Formula, Space group, Functional, E_form [eV/atom]
La₃Ti₂N₆, #139, DFT (r2SCAN), -1.63
Cu₂SiTe₃, #9, DFT (r2SCAN), -0.11